Simulation summary

Cs₃FrCl₄ [Im3̄m] | r²SCAN+rVV10 | magnetic moment 0.00 μ_B/atom
Au₂OsNb₄Ta₂ [I4/mmm] | r2SCAN | magnetic moment 0.00 μ_B/atom
TaOI₃ [C2/m] | r²SCAN+D4 | magnetic moment 0.00 μ_B/atom
AuKF₂ [I4₁/amd] | r2SCAN | magnetic moment 0.00 μ_B/atom
Bi₃Ba₄KO [I4/mcm] | r²SCAN+rVV10 | magnetic moment 0.00 μ_B/atom
Fe₂O₅P [P1̄] | r²SCAN+U (remark: the magnetic order is undecided) | magnetic moment 0.50 μ_B/atom
Be₂NaRbF₆ [P2₁] | PBEsol | magnetic moment 0.00 μ_B/atom
AlRuO4 [P21/c] | r2SCAN | magnetic moment 0.00 μ_B/atom